Computed values

RaAg₂SiS₄ (space group I222); mBEEF; direction-averaged hole mass mh (harmonic mean): 0.497 m₀
TaW5Mo4 (space group P4/mmm), +3% biaxial strain in the (001) plane; r²SCAN-L (remark: doubtful); average DOS within approximately ±0.2 eV of the Fermi level: 0.520 states/eV per atom
Mo₃S₂Te₄ (space group P3m1), external pressure of 3 GPa; sX-LDA; computed band-gap energy: 0.00 eV
TaWMo₂Co₁₂ (space group P6̄m2); PET-OMat-S (machine-learned potential) (remark: without LO-TO splitting); highest-frequency Γ mode without LO–TO splitting: 291 cm^-1
HfZrB (space group P2/m), ε_biax = +1.6% in the (001) plane; r²SCAN; computed band-gap energy: 0.00 eV
potassium tetrachloroplumbate(II) (space group C2/m), ε_biax = -0.8% in the (001) plane; PET-OMAD-S (machine-learned potential); E_strain: 0.327 meV/atom; average in-plane stress (σxx + σyy)/2 (tensile > 0): -0.213 GPa
Zn2SSe (space group Cm); DFT-LDA; me*: 0.13 m₀
Au₂CuIn₂ (space group C2/m); r²SCAN (remark: doubtful: it relaxed to a cell whose proportions differ from the given one's by over 8%); volume per atom: 18.7 Å^3/atom